- HfTi3 (P63/mmc): GGA-PBEsol modulus of rigidity 45 GPa, E 121 GPa
- CaMnO3 (Pnma), (210) surface: r2SCAN+U surface formation energy 1.60 J m-2
- Sr2Eu2In2N (I41/amd): r2SCAN+rVV10 net magnetization 0.00 μ_B/atom
- ZnGa2GeN4 (I-42m): r2SCANh heat of formation -0.51 eV per atom